Simulation summary

crystal, space group, theory, remark, calculated binding energy of the exciton associated with the optical gap [eV]
LiBaSr₂CuSc₂O₅Te₂, I4̄m2, the Wannier-Mott model (on r²SCAN's masses and permittivity), by the Wannier-Mott model, 0.17
ordered Sn₀.₇₅Ge₀.₂₅Se, Pmc2₁, the Wannier-Mott model (on r²SCAN's masses and permittivity), by the Wannier-Mott model, 0.01
BeTe, F-43m, the Wannier-Mott model (on r²SCAN's masses and permittivity), by the Wannier-Mott model, 0.05
cubic BaSnO₃, Pm3̄m, the Wannier-Mott model (on r²SCAN's masses and permittivity), by the Wannier-Mott model, 0.11